Computed values

monoclinic Hf2Te(100) surface in C2/m, film thickness 22.6 Å by DFT (r2SCAN) => mean density of states in a window of roughly ±0.2 eV centred on E_F 0.656 states/eV per atom
rhombohedral Sr5InAl8 in R-3m, neutral vacant Al site (3-fold site), 28-site supercell, all Δμ = 0 relative to the elemental phases by hybrid DFT (HSE06) (remark: doubtful: it includes the strain energy of another functional's geometry) => ΔE_f 1.3 eV
monoclinic KCNSe in P2_1/c, Rb on the K site, 1 out of 8 by r2SCAN+D3(BJ) => calculated width of the largest electronic gap close to E_F 4.328 eV, calculated gap between the highest occupied and lowest unoccupied levels 4.328 eV
Pd6InBi2 in P-62m, (10-10) surface, 13.0 Å film by DFT-PBEsol => workfunction 4.4 eV
monoclinic SnPtO4 in C2/m, isolated sheet, 2L by rVV10 => CBM depth below vacuum 5.6 eV
tetragonal CsLiCl2(001) surface in P4/nmm, film thickness 9.4 Å by MS2 => CBM depth below vacuum 0.7 eV
BaSiTe3 in P-1, (001) surface, 7.9 Å film by DFT (r2SCAN) => VBM depth below vacuum 5.3 eV
tetragonal Ti3TaRu2 in P4/mmm by DFT (r2SCAN) => mean density of states in a window of roughly ±0.4 eV centred on E_F 0.617 states/eV per atom
monoclinic Hf3Zr2N5 in Cm, neutral vacant Zr site (site 1 of 2), 30-site supercell, all Δμ = 0 relative to the elemental phases by TM (remark: doubtful: it includes the strain energy of another functional's geometry) => ΔE_f 3.4 eV
Ca3PdAl3Ge2 in P31m, Ga substituting for Ge, 1 in 6 by hybrid DFT (HSE06) => energy of substitution 0.7 eV
CoNi2Sn4 in C2/m, (110) surface, 7.6 Å film by DFT-PBEsol => surface energy 1.3 J m⁻²
monoclinic MnCoPt2Ni2(001) surface in P2/m, film thickness 12.7 Å by DFT (LDA) (remark: doubtful: it includes the strain energy of another functional's geometry) => surface energy 2.1 J m⁻²
rhombohedral Ag3Mn3VSe8 in R-3m, neutral vanadium self-interstitial, 30 atoms per supercell by PBEsol+DMFT => largest persistent d-electron local moment in the paramagnet 3.978 μ_B, maximum short-time (τ = 0) d-shell moment 4.093 μ_B
Cu2O3 in Fdd2, (010) surface, 8.9 Å film by hybrid DFT (HSE06) => average nearest-neighbor distance 1.776 Å, film thickness t from the outermost nuclear positions 7.630 Å, separation of the closest pair of atoms 1.740 Å
orthorhombic TiSi4C5 in Imm2, neutral Si on the Ti site, 50-site supercell, all Δμ = 0 relative to the elemental phases by SevenNet-l3i5+D3(BJ) (machine-learned potential) => ΔE_f -0.4 eV
monoclinic calcium metagermanate (CaGeO3) in C2/c, (001) surface plane, film thickness 5.4 Å by hybrid DFT (HSE06) => average nearest-neighbor distance 1.876 Å, film thickness t from the outermost nuclear positions 4.522 Å, separation of the closest pair of atoms 1.716 Å
CdHg2ZnS4 in R3m, Ga substituting for Zn, 1 in 4 by DFT-PBEsol => calculated gap between the highest occupied and lowest unoccupied levels 0.000 eV
orthorhombic Cd2HgTe3 in Cmc2_1 by PET-OMAD-S (machine-learned potential) => θ_D from the mean sound velocity 141.5 K
tetragonal BaLa2O2(101) surface in I4/mmm, film thickness 8.1 Å by DFT-PBEsol => calculated energy band gap 0.0 eV
trigonal Hf2SnS2Se4 in P3m1, As on the Se site (site 2 of 4), 1 out of 16 by DSH => calculated width of the largest electronic gap close to E_F 0.561 eV, calculated gap between the highest occupied and lowest unoccupied levels 0.000 eV
Li2TaO3 in C2/m by DFT-PBEsol => calculated width of the largest electronic gap close to E_F 2.565 eV, calculated gap between the highest occupied and lowest unoccupied levels 0.225 eV
monoclinic bismuth niobate (BiNbO4) in C2/c, Mo on the Nb site, 1 out of 4 by hybrid DFT (HSE06) => calculated gap between the highest occupied and lowest unoccupied levels 1.885 eV, net magnetic moment of the simulation cell (spin only) 1 μ_B, maximum spin magnetic moment on a single atom 0.564 μ_B
orthorhombic Si2CGe(100) surface in Fmm2, film thickness 7.0 Å by DFT (LDA) => VBM depth below vacuum 5.1 eV
GaB2As3 in Cm by DFT-PBEsol (remark: doubtful: it relaxed to a cell whose proportions differ from the given one's by over 8%) => average volume per atom 16 Å^3/atom